Calculations on CaEu₅Zn₄Ga₂ (space group I4/mmm) with GGA-PBEsol yield a mixing energy relative to Ca₃Zn₂Ga and Eu₃Zn₂Ga in the P4/mmm structure of -1.773 meV/atom, a Poisson's ratio (Voigt–Reuss–Hill average) of 0.236, a polycrystalline longitudinal sound velocity of 3.341 km s⁻¹, a v_t (polycrystal) of 1.964 km s⁻¹ and a Debye temperature (elastic) of 224.1 K. With r²SCAN, we obtain for Ca2EuZn2Ga (space group I4/mmm) a mixing energy relative to Ca₃Zn₂Ga and Eu₃Zn₂Ga in the P4/mmm structure of -7.848 meV/atom, a Poisson's ratio (Voigt–Reuss–Hill average) of 0.223, a polycrystalline longitudinal sound velocity of 3.897 km s⁻¹, a v_t (polycrystal) of 2.325 km s⁻¹ and a Debye temperature (elastic) of 262.6 K.